First-principles data

| Compound | Symmetry | System | Theory | Remark | Result |
|---|---|---|---|---|---|
| cubic PdLaSb | F-43m, No. 216 | - | AM05 | - | bulk elastic modulus 86 GPa |
| orthorhombic AlIn2Sb3 | Cmc21, No. 36 | - | r²SCAN | without LO-TO splitting | top zone-centre optical mode 303 cm⁻¹ |
| hexagonal ZnIrNb | P-62m, No. 189 | - | r²SCAN | - | unit-cell parameter a 7.397 Å; unit-cell edge length c 2.893 Å; D_calc 12.74 g/cm³; average nearest-neighbor distance 2.651 Å |
| tetragonal NiGe (nickel germanide) | P4/nmm, No. 129 | biaxial ε∥ = -3%, (110) plane | r²SCAN | - | wavenumber of the lowest-lying optical phonon at the Brillouin zone centre (negative if imaginary) 113.1 cm⁻¹ |